DFT results

Compound & Space group & Case & Theory & Ni–P nearest-neighbour bond length for charge +1 [Å] \\
\hline
ordered InAs₀.₂₅P₀.₇₅ & P4̄3m & interstitial Ni (Niᵢ), alloy with ordered site occupancies & r²SCAN+rVV10 & 2.27 \\